Q: What does DFT (r2SCAN) give for CuBe2GaTe4 (I-42m)?
A: The refractive index n$_⊥$ for polarisation normal to c is 2.945 and the index of refraction for c-polarized light is 2.940.

Task: estimate the DFT (r2SCAN) result for Al$_5$P$_3$Se$_3$ (Pmm2).
Answer: refractive index n$_a$ (E ∥ a) 2.526, refractive index for light polarized along the b axis 2.526 and index of refraction for c-polarized light 2.523